| compound | case | method | remark | reactive adsorption energy from the gas (negative if exothermic) [eV] |
|---|---|---|---|---|
| GaMe3 adsorbed on GaAs(110), with one OH on each top Ga and one H on each top As | coverage 0.74 per nm², reacted: split into GaC2H7O (with OH from the surface, unbound) and CH3 (on Ga), 1 Ga-C bond opened | RPBE-D3//r2SCAN+rVV10 | not checked against measurements; the surface is metastable, as it has a lower form; other products may be lower | -1.37 |
| SiHCl3 on the fluorinated (111) surface of bixbyite Y2O3 carrying 3.1 bridging F atoms per nm² | coverage 0.52 per nm², reacted: split into SiHCl2 (on O and Y) and Cl (on Y), 1 Si-Cl bond opened | RPBE-D3//r2SCAN+rVV10 | not checked against measurements; other products may be lower | -2.60 |
| AlEt3 adsorbed on W(110), with half a layer of O in threefold hollows (2×1) | coverage 0.88 per nm², reacted: split into AlC4H10 (on O) and C2H5 (on W), 1 Al-C bond opened | vdW-DF2 | not checked against measurements; counts from the monomer, though the vapour can be largely dimers; other products may be lower | -1.77 |
| HBr adsorbed on hydroxylated tetragonal SrTiO3(001), SrO-ended, with 3.3 OH that bridge two Sr and 3.3 lattice OH per nm² | coverage 0.83 per nm², reacted: split into Br (on Sr) and H (on O), 1 Br-H bond opened | ωB97M-V//r2SCAN+rVV10 | not checked against measurements; the real surface's reconstruction is left out; the surface is metastable, as it has a lower form; other products may be lower | -2.31 |
| F2 on bare h-La2O3(0001) | coverage 0.83 per nm², reacted: split into 2 × F (on La), 1 F-F bond opened | HSE06-D3//r2SCAN+rVV10 | not checked against measurements | -5.42 |
| F2 adsorbed on amorphous HfO2 with 6.7 F per nm² | coverage 0.84 per nm², reacted: split into 2 × F (on Hf), 1 F-F bond opened | RPBE-D3//r2SCAN+rVV10 | not checked against measurements; one small patch, and a learned potential made the glass; the surface is metastable, as it has a lower form; other products may be lower | -3.04 |
| Hf(NEtMe)4 adsorbed on Si0.5Ge0.5(100), with OH on each dimer's Si and H on its Ge, on alternate sides of the row | coverage 0.41 per nm², reacted: HfC12H33N4 (with H from the surface, on O) | RPBE-D3//r2SCAN+rVV10 | not checked against measurements; one random arrangement of the alloy; other products may be lower | -2.09 |
| Cl2 adsorbed on hydroxylated wurtzite ZnO(0001), with 5.6 bridging OH per nm² | coverage 0.92 per nm², reacted: split into Cl (on Zn) and Cl (on O and Zn), 1 Cl-Cl bond opened | RPBE-D3//r2SCAN+rVV10 | not checked against measurements; the slab has an unscreened polarization field; other products may be lower | -2.04 |
| HBr/Re(0001), clean surface | coverage 0.95 per nm², reacted: split into Br (on Re) and H (on Re), 1 Br-H bond opened | vdW-DF2 | the same calculation in r2SCAN+rVV10 missed its lab check; other products may be lower | -2.01 |
| HBr on clean sphalerite-structure ZnS(110) | coverage 0.82 per nm², reacted: split into Br (on Zn) and H (on S), 1 Br-H bond opened | HSE06-D3//r2SCAN+rVV10 | the same calculation in r2SCAN+rVV10 missed its lab check; other products may be lower | -0.72 |
| SiMe3Cl adsorbed on bare α-Al2O3(1-102) | coverage 0.82 per nm², reacted: split into SiC3H9 (on O) and Cl (on Al), 1 Si-Cl bond opened | rev-vdW-DF2//r2SCAN+rVV10 | not checked against measurements; other products may be lower | -1.38 |
| AlEt3 adsorbed on fluorinated anatase TiO2(101), with 5.2 terminal F and 5.2 bridging F per nm² | coverage 0.86 per nm², reacted: split into AlC2H5 (on F) and C4H10 (unbound), 2 Al-C bonds opened and 1 C-C bond formed | r2SCAN+rVV10 | not checked against measurements; electrons probably enter the slab's conduction band, so it's sensitive to the cell and method; counts from the monomer, though the vapour can be largely dimers; other products may be lower | -4.30 |
| Cl2 adsorbed on bare Ti-terminated TiN(111) | coverage 1.08 per nm², reacted: split into 2 × Cl (on Ti), 1 Cl-Cl bond opened | RPBE | the same calculation in r2SCAN+rVV10 missed its lab check; the slab's magnetism is unchecked | -6.87 |